With DFT (PBEsol), we obtain for MgLa2O4 [I4/mmm] (+0.75% shear strain between [110] and [001]) a strain energy of 0.191 meV atom⁻¹ and a shear stress σ_s of 0.610 GPa. Calculations on YSc3AlInN6 [Pmm2] (-0.8% uniaxial strain along [100]) with MACE-MPA-0 (machine-learned potential) yield a strain energy of 0.824 meV atom⁻¹ and a uniaxial stress (tension positive) of -2.797 GPa.